DFT results

| Formula | Symmetry | Theory | Result |
|---|---|---|---|
| Sc$_2$Te | P4/nmm, no. 129 | r2SCAN | rigidity modulus 40 GPa; modulus of elasticity 102 GPa |
| CaHf$_3$N$_4$ | Cmmm, no. 65 | r2SCAN | surface energy of the most stable facet and termination 0.97 J/m2; WF of the most easily formed facet in its most stable termination 1.35 eV |